Calculated properties

According to DFT-r2SCAN, Sr3Ca7 (C2/m) has a mean Bader basin volume (Sr) of 33.4 Å³ and a mean Bader basin volume (Ca) of 52.8 Å³.